Relaxed structures from a DFT study of the ligand transfer F* + Ga(CH3)3 → CH3* + GaF(CH3)2, which hands CH3 to a top Al atom (originally bonded to 3 O and 3 F) on fluorinated α-Al2O3(0001), with 15.3 F per nm²

They can include metastable forms and reference structures, such as a clean host or a free molecule. Learned potentials proposed many of the starting structures, and made any amorphous part.

A slab (Al42C3F42GaH9O42), relaxed in r2SCAN+rVV10 with the first 28 atoms held:
139
Lattice="12.5758 0 0 -6.2879 10.891 0 0 0 22.5" pbc="T T F"
F 10.91 0.639 6
F 1.387 1.123 6
F 3.873 1.349 6
F 6.419 2.195 6
F 9.472 2.679 6
F -0.618 2.905 6
F 1.928 3.751 6
F 4.981 4.235 6
F 7.466 4.461 6
F -2.563 5.307 6
F 0.489 5.791 6
F 2.975 6.017 6
F 5.521 6.863 6
F -4.002 7.347 6
F -1.516 7.573 6
F 1.03 8.419 6
F 4.082 8.903 6
F 6.568 9.129 6
F -3.462 9.975 6
F -0.409 10.459 6
F 2.077 10.684 6
Al 5.391 1.038 6.824
Al 0.899 2.593 6.824
Al 8.984 4.149 6.824
Al 4.492 5.705 6.824
Al 0.001 7.261 6.824
Al -4.491 8.817 6.824
Al 3.594 10.373 6.824
Al 2.696 0.519 7.153
Al 10.78 2.074 7.152
Al 6.289 3.631 7.153
Al 1.798 5.186 7.153
Al -2.694 6.742 7.152
Al 5.39 8.298 7.153
Al 0.899 9.854 7.153
O 4.28 0.076 8.066
O 6.778 0.556 8.066
O 9.605 0.924 8.067
O -0.212 1.632 8.066
O 2.287 2.112 8.066
O 5.114 2.48 8.066
O 7.873 3.188 8.065
O 10.371 3.668 8.065
O 0.622 4.036 8.065
O 3.382 4.743 8.066
O 5.88 5.223 8.066
O 8.706 5.591 8.066
O -1.11 6.3 8.065
O 1.389 6.78 8.066
O 4.215 7.147 8.065
O 6.975 7.856 8.066
O -3.103 8.335 8.066
O -0.276 8.703 8.066
O 2.483 9.412 8.066
O 4.982 9.892 8.067
O -4.767 10.259 8.066
Al 0.002 0 8.881
Al 8.085 1.556 8.881
Al 3.595 3.111 8.882
Al -0.898 4.668 8.879
Al 7.186 6.223 8.882
Al 2.696 7.78 8.881
Al -1.796 9.335 8.882
Al 5.391 1.037 9.426
Al 0.9 2.593 9.425
Al 8.982 4.151 9.425
Al 4.492 5.704 9.426
Al 0.001 7.261 9.426
Al -4.49 8.816 9.425
Al 3.594 10.372 9.426
O 8.362 0.113 10.243
O 11.189 0.485 10.245
O 1.11 0.961 10.244
O 3.87 1.668 10.24
O 6.697 2.038 10.242
O 9.195 2.517 10.238
O -0.62 3.223 10.24
O 2.206 3.594 10.241
O 4.705 4.073 10.243
O 7.463 4.78 10.242
O -2.286 5.151 10.239
O 0.214 5.628 10.241
O 2.971 6.335 10.241
O 5.799 6.705 10.241
O 8.298 7.184 10.242
O -1.519 7.892 10.242
O 1.307 8.261 10.242
O 3.806 8.739 10.239
O 6.565 9.448 10.24
O -3.184 9.817 10.242
O -0.684 10.296 10.243
Al 2.696 0.518 11.161
Al 10.776 2.077 11.153
Al 6.289 3.63 11.164
Al 1.797 5.185 11.162
Al -2.695 6.742 11.164
Al 5.389 8.296 11.16
Al 0.899 9.853 11.164
Al 8.085 1.556 11.477
Al 3.594 3.111 11.478
Al -0.899 4.67 11.473
Al 7.187 6.224 11.478
Al 2.695 7.777 11.477
Al -1.796 9.335 11.477
Al 6.288 10.887 11.477
F 7.059 0.4 12.312
F 9.604 1.242 12.308
F -0.481 1.473 12.323
F 2.56 1.955 12.3
F 5.109 2.796 12.31
F 7.601 3.024 12.311
F -1.931 3.511 12.295
F 0.613 4.351 12.31
F 3.105 4.578 12.312
F 6.157 5.068 12.31
F 8.701 5.91 12.31
F -1.385 6.135 12.311
F 1.665 6.622 12.31
F 4.21 7.462 12.308
F 6.7 7.694 12.309
F -2.825 8.181 12.311
F -0.281 9.022 12.312
F 2.211 9.247 12.311
F 5.249 9.735 12.298
F -4.774 10.577 12.313
F -2.283 10.804 12.311
H 1.681 3.409 14.595
H 9.899 2.76 14.809
H 6.445 10.225 14.795
H 4.697 10.549 14.809
H 2.294 1.786 14.978
H -1.546 4.115 14.994
Ga -0.286 1.857 15.182
C 1.552 2.54 15.242
C -1.789 3.109 15.338
C 5.654 10.818 15.258
H 1.759 2.871 16.265
H 5.612 10.524 16.312
H 10.521 3.185 16.398
